Computed values

AuCu2GeTe4 [Ama2] / SevenNet-0 (machine-learned potential) / K_0 52 GPa
Si [P43212] / r2SCAN / K_0 84 GPa [measured: Si (diamond, Fd-3m): bulk modulus = 98 GPa]